Computed values

r2SCAN+rVV10 run on amorphous HfO2 with 6.7×10¹⁴ OH/cm², reaction Ru(chd)(CO)3 → Ru(chd)(CO)2* + CO (Ru(chd)(CO)3 = tricarbonyl(1,3-cyclohexadiene)ruthenium), 1.19 nm² cell (remark: one patch of a glass that a learned potential made) finished: Ru–O separation at the saddle point for the bond that forms = 2.72 angstrom, dTS(Ru–C) of the bond cleaved in the reaction = 2.59 angstrom, lower bound on the imaginary frequency along the reaction coordinate at the transition state = 97 1/cm, ZPE correction to the transition-state energy, relative to the separated reactants = -0.02 eV
r2SCAN ΔSCF on r2SCAN+rVV10 geometries run on bare MgO(100), surface Mg atom (bonded to 5 O, and to N of the adsorbate; 0.1 Å above the adsorbate-free surface's top heavy atom; one of 2 alike) beside intact adsorbed N2H4, coverage 0.71 per nm² finished: Mg 2p3/2 CLS relative to the substrate component = 0.62 eV, initial-state Mg 2p3/2 chemical shift referenced to the substrate signal = 0.40 eV, final-state relaxation term in BE(Mg 2p3/2) − BE(substrate Mg 2p3/2) = 0.22 eV